Formula  Space group  System  Method  Remark  ΔE_f [eV per atom]
YScS3  Cmcm  -  SCAN  doubtful: it includes the strain energy of another functional's geometry  -2.37
ruthenium zinc silicide RuZn2Si  P63/mmc  -  HSE06 hybrid DFT  doubtful: it includes the strain energy of another functional's geometry  -0.33
Au2BrI  P42cm  sheet, 1 layer  r2SCAN+D3(BJ)  -  -0.16
ordered NiSi0.875Ge0.125  R3  -  r2SCAN meta-GGA  -  -0.33
Sc7Ge2Te2  Imm2  -  PET-OMat-S (machine-learned potential)  -  -0.82
thallium zirconium bromide Tl2ZrBr6  R-3  -  DFT-LDA  doubtful: it includes the strain energy of another functional's geometry  -1.41
hafnium tin sulfide HfSnS4  P21/m  2D slab, 1L  r2SCAN+D3(BJ)  -  -1.14
MgZn2Hg2Se2Te3  P1  -  r2SCAN meta-GGA  -  -0.56
Ca4GeTe3Se2  P1  -  HSE06 hybrid DFT  -  -1.56
Ti6Fe3CoZn2  I4mm  -  DFT (PBEsol)  -  -0.36
Cs2NbCl4I2  I4/mmm  -  DFT (PBEsol)  -  -1.54
scandium vanadium oxide Sc2V3O8  C2/m  -  DFT (PBEsol)  -  -2.86
ZrTa2SiC4  P3m1  -  PET-OMat-S (machine-learned potential)  -  -0.04
La6Ag3Au  Amm2  -  DFT (PBEsol)  -  -0.28
lanthanum yttrium oxide La7YO12  Pm  -  MACE-MPA-0 (machine-learned potential)  -  -3.51
intermetallic HfPd2Ag  P4/mmm  -  r2SCAN+SOC  -  -0.57
copper iridium sulfide CuIrS2  P21/m  -  MS2  doubtful: it includes the strain energy of another functional's geometry  -0.18
BaAu2SiSe4  I222  -  r2SCAN+rVV10  doubtful: it includes the strain energy of another functional's geometry  -0.84
Mg2Hg4SeS5  P1  -  HSE06 hybrid DFT  -  -0.65
Hf4GePN2  P-6m2  -  HSE06 hybrid DFT  doubtful: it includes the strain energy of another functional's geometry  -1.31
Al8C2S5O3  P1  -  MACE-MPA-0 (machine-learned potential)  -  -1.31
cesium sulfide CsS  P-62m  -  DFT (PBEsol)  -  -0.99
Sc2Ti2Ge2N  I4/mmm  -  DFT (PBEsol)  -  -1.18
SrCa8Pd6  R-3  -  SCAN+rVV10  doubtful: it includes the strain energy of another functional's geometry  -0.58
intermetallic Sr2MgSn  Fm-3m  -  TM  doubtful: it includes the strain energy of another functional's geometry  -0.44
intermetallic ZrAuZn2  F-43m  -  PET-OMat-S (machine-learned potential)  -  -0.37
Cu4ZnHgSn2Se4Te4  Amm2  -  MACE-MPA-0 (machine-learned potential)  -  -0.27
potassium mercury telluride K2HgTe2  C2/m  -  DFT-LDA  doubtful: it includes the strain energy of another functional's geometry  -0.67
intermetallic MgZrRhIn  F-43m  -  MS-B86bl  doubtful: it includes the strain energy of another functional's geometry  -0.52
AgAlS2 (silver aluminum sulfide)  R-3m  -  r2SCAN+D3(BJ)  -  -0.92
intermetallic Sc4Hf5ZrCo4  P1  -  WC  doubtful: it includes the strain energy of another functional's geometry  -0.24
Ga2GeO5  Cmcm  -  r2SCAN meta-GGA  -  -1.93